Calculated properties

| Crystal | Symmetry | System | Functional | Remark | Result |
|---|---|---|---|---|---|
| bond-switching model of amorphous SiO₂ at normal density | - | one CH4 molecule, most stable site in a single supercell, center 2.83 Å from the nearest unperturbed host atom, shortest guest–host distance d(H–O) = 2.39 Å | r²SCAN on r²SCAN+rVV10 geometries | not checked against measurements; the glass is a bond-switching model | solution energy (from the free gas, negative if bound) 0.06 eV |
| gas-phase reaction BF3(OH2) → BF3 + H2O | - | - | PBE0-D3(BJ) | this method missed its lab check | bond dissociation enthalpy at 298 K 33.0 kJ/mol; reaction entropy at 298 K and 1 bar 126 J/(mol K) |
| a-In–Ga–Zn–O with cation ratio In:Ga:Zn = 1:1:2 | - | O atom (bonded to 2 In and 2 Zn; 2.77 Å from the defect) at interstitial H (charge +1; as a hydroxyl; nearest metals Zn at 2.5 Å, Zn at 2.6 Å, Zn at 2.6 Å, Zn at 2.9 Å and Zn at 3.0 Å) | r²SCAN | such values missed their lab check; a learned potential made the glass; includes a lasting rearrangement of the glass | quadrupole coupling C_Q of ¹⁷O -3.25 MHz; field-gradient asymmetry η 0.77 |
| gaseous IrCp(CO) | - | name: carbonyl(cyclopentadienyl)iridium | ωB97X-D3(BJ) | a ground state's spin is unsure | Hirshfeld charge on the Ir atom 0.03 e; Hirshfeld charge on the cyclopentadienyl ligand 0.04 e; Hirshfeld charge on the carbonyl ligand -0.07 e; Hirshfeld spin population on the Ir atom 1.43; Hirshfeld spin population on the cyclopentadienyl ligand 0.38; Hirshfeld spin population on the carbonyl ligand 0.19 |
| a-In–Ga–Zn–O with cation ratio In:Ga:Zn = 10:1:1 | - | In atom (neighbours O at 2.09, 2.09, 2.16, 2.18 and 2.28 Å; nearest metal In at 3.36 Å; 2.5 Å from the defect) at an O vacancy (charge +2; the missing O was bonded to 3 In; nearest metals In at 2.3 Å, In at 2.3 Å, In at 2.5 Å, In at 3.1 Å and In at 3.2 Å) | r²SCAN ΔSCF | not checked against measurements; a learned potential made the glass; without the cell's charged background, about 0.2 eV higher per unit of positive charge | core-level In 3d binding-energy shift (relative to its element's mean in the defect-free film) 0.44 eV |
| the reaction cyclo[C(CH2CH3)(SiI2)CHCHCHCH]* → (EtCp)* + SiI2* on Ni/Si-terminated NiSi(111) | - | - | harmonic transition-state theory on rev-vdW-DF2 | this method missed its lab check on barriers | log10 of the forward rate constant in s⁻¹ (200 °C) 7.9; log10 of the forward rate constant in s⁻¹ (300 °C) 8.9; log10 of the forward rate constant in s⁻¹ (400 °C) 9.7 |
| F loss from SiHF* to give SiH* and F* on Si-terminated C49-TiSi₂(021) (a axis shortest, b axis longest) | - | - | rev-vdW-DF2 | not checked against measurements | reaction energy (each species adsorbed separately) -0.27 eV |
| tetragonal (P42/nmc) ZrO₂ doped with Ge on 3.12% of the cation sites, plus uncompensated vacancies on 1.56% of the O sites | - | no applied stress, one SQS realization with cell contents Zr₃₁GeO₆₃ | DFT-LDA | not checked against measurements | mean optical permittivity 5.67 |
| reaction Ir(EtCp)* + O* → Ir(cyclo[C(CHCH3)CHCHCHCH])* + OH* on Ir(211) | - | - | optB88-vdW//rev-vdW-DF2 | this method puts whole depositions too far uphill | reaction energy (each species adsorbed separately) -0.51 eV |
| the gas-phase oxidative addition Rh(C2H4)(acac) + HCl → RhH(C2H4)(acac)Cl | - | acac: acetylacetonate | PW6B95-D3(BJ)//ωB97X-D3(BJ) | the same calculation in ωB97M-V missed its lab check on transition metals' reaction enthalpies; a species has a lower, rearranged form | reaction enthalpy at 298 K -111.9 kJ/mol |
| monoclinic ZrO₂(1̄11) hydroxylated to 4.5 bridged OH groups/nm² | - | Si atom (in Cl3Si; bonded to 3 Cl, and to O of the surface) of the adsorbed product of the step O-H* + SiCl4 → O-SiCl3* + HCl, adsorbed at an areal density of 0.75/nm² | PBEsol ΔSCF on r²SCAN+rVV10 geometries | not checked against measurements; the product may have lower forms | core-level Si 2p3/2 binding-energy shift (relative to Si bonded to 4 Cl in gaseous SiCl4) -2.21 eV |
| H_i defect in amorphous In-Ga-Zn oxide, cation ratio In:Ga:Zn = 1:3:2 | - | mean over samples | HSE | a learned potential made the glass; the activation energy is too high, to judge by measurements | long-range migration barrier from the deepest site (charge +1) 1.38 eV |
| dissociation of adsorbed SiH₂I₂ into SiH₂I* and I* on Si-terminated NbSi₂(101̄2) | - | - | harmonic transition-state theory on optB88-vdW//rev-vdW-DF2 | the same calculation in rev-vdW-DF2 missed its lab check on barriers; a bond is so stretched that an adsorbate may be little more than its pieces; it probably has a faster way to split | log10 of the backward rate constant in s⁻¹ (300 °C, per site at unit coverages) 6.5 |
| gaseous AlCl2 | - | name: aluminium dichloride | ωB97X-D3(BJ) | - | Hirshfeld charge on the Al atom 0.41 e; Hirshfeld charge on each Cl atom -0.21 e; Hirshfeld spin population on the Al atom 0.80; Hirshfeld spin population on each Cl atom 0.10 |
| Si | Fd-3m | ordered alloy with B on 1 of 16 Si sites, neutral Si15B cell of symmetry F-43m, in tension along [111], other stresses relaxed | r²SCAN | not checked against measurements; earlier instabilities weren't tested | ideal tensile strength (first peak of the true stress) 21.0 GPa; engineering tensile strain at the peak stress 17.5 %; change in the ideal tensile strength from the pure host's -1.8 % |
| polar dissociation of an isolated CH₂FCl molecule to CH₂F⁺ and Cl⁻ by electron impact | - | - | CCSD(T)//ωB97X-D3(BJ) | not checked against measurements | thermochemical threshold energy at 0 K 9.04 eV |